DFT results

| Formula | Space group | Case | Functional | Remark | Result | experimental value |
|---|---|---|---|---|---|---|
| cation-ordered rock salt Li₃NbO₄ | - | Pb at the Li position, site fraction 1/12 | r2SCAN | - | computed widest gap near the Fermi level 2.696 eV; computed gap between filled and empty levels 0.268 eV | - |
| MgFeAlO₄ | Imma, #74 | - | PET-OMat-S (machine-learned potential) | not the ground state | shear modulus (Hill average) 97.67 GPa; Young's modulus (Hill average) 247.2 GPa; Poisson's ratio (Hill average) 0.265; longitudinal speed of sound in a polycrystal 8.778 km/s; transverse speed of sound in a polycrystal 4.960 km/s; elastic Debye temperature 756.7 K | MgFeAlO4 (spinel, Fd-3m): Debye temperature = 500 K |
| Ni5AsTe2 | I4/mmm | sheet, 2 layers | rMS-RPBEl | - | density of states within about 0.2 eV of the Fermi level 0.700 states/eV per atom | - |
| Co₃Zn(112̄0) surface | P6̄m2, #187 | 5.0 Å thick | r2SCAN | - | surface energy 2.0 J/m² | - |